MnSbO<sub>2</sub>I (No. 11) / DFT-HSE06 (remark: not the ground state) / lowest Γ-point phonon frequency excluding acoustic modes (imaginary reported as negative): 40.66 cm^-1
Sn2Zn3Te5 (I-4m2) / MACE-MPA-0 (machine-learned potential) / formation energy from the elements: -0.27 eV/atom
ZrSnSSe<sub>3</sub> (No. 156), at p = 1.5 GPa / r2SCAN+D3(BJ) / volume: 24.1 A^3/atom
HfZrSb (No. 15) / MACE-MPA-0 (machine-learned potential) / formation energy from the elements: -0.53 eV/atom
AlGa<sub>3</sub>GeSb<sub>2</sub>Te (No. 8) / DFT-r2SCAN / volume: 27.8 A^3/atom
LaRhPt (Imma) / DFT (LDA) (remark: doubtful: it includes the strain energy of another functional's geometry) / formation energy from the elements: -0.89 eV/atom
RbPtO<sub>6</sub>I (No. 149) / vdW-DF / computed bandgap energy: 0.90 eV
ordered ZnS<sub>0.4</sub>Se<sub>0.2</sub>Te<sub>0.4</sub> (No. 160), +1.5% strain along [1-100], no Poisson relaxation / DFT-PBEsol / E(ε) − E(0): 1.584 meV per atom / applied uniaxial stress (σ > 0 for tension): 1.444 GPa
CsRbSr2Bi2 (P4mm) / PBEsol+D3 / m<sub>h</sub>* (harmonic average over directions): 0.734 mₑ
Rh<sub>3</sub>Sn (No. 221) / DFT-HSE06 / computed bandgap energy: 0.00 eV
La4NiIn3 (Pmm2) / DFT-HSE06 / density of states within about 0.2 eV of the Fermi energy: 0.618 states/eV per atom
Ge-III, biaxial ε<sub>∥</sub> = +1.5%, (001) plane / LAK / E(ε) − E(0): 4.579 meV per atom / average in-plane stress (tensile positive): 2.122 GPa
BNbO<sub>4</sub> (No. 216), biaxial ε<sub>∥</sub> = -1%, (001) plane / DFT-r2SCAN (remark: without LO-TO splitting) / ω<sub>max</sub>(Γ): 1144 cm^-1
TaPO<sub>5</sub> (No. 129) / mBJ / computed bandgap energy: 5.33 eV
ordered Cd<sub>0.5</sub>Hg<sub>0.5</sub>S (No. 26) / HSEsol / volume: 24.9 A^3/atom
ordered Ga<sub>0.4</sub>Sc<sub>0.6</sub>N (No. 160) / DFT-HSE06 / computed min. direct gap: 3.342 eV